hexagonal molybdenum trichloride [#193] | r2SCAN+rVV10 | site magnetic moment (max.): 2.09 μB | μ0M: 0.34 T
trigonal europium(II) phosphate [#164] | r2SCAN+rVV10 | site magnetic moment (max.): 6.82 μB | μ0M: 1.41 T | energetic preference for ferromagnetism over the lowest-lying alternative ordering: 3 meV per magnetic atom
monoclinic Cs4CrS5 [#9] | PBE | site magnetic moment (max.): 1.63 μB | μ0M: 0.06 T | energetic preference for ferromagnetism over the lowest-lying alternative ordering: 0.0 meV per magnetic atom
rhombohedral GdClF [#160] | r2SCAN+rVV10 (remark: the magnetic order is undecided) | site magnetic moment (max.): 7.13 μB | μ0M: 1.52 T | energetic preference for ferromagnetism over the lowest-lying alternative ordering: 0.0 meV per magnetic atom